DFT results

Calculations on Fr<sub>2</sub>Rh<sub>3</sub>O<sub>4</sub> (space group Fmmm, orthorhombic) with r2SCAN yield an avg. Bader charge (Fr) of 0.85 e, an avg. Bader charge (Rh) of 0.76 e and an avg. Bader charge (O) of -0.99 e.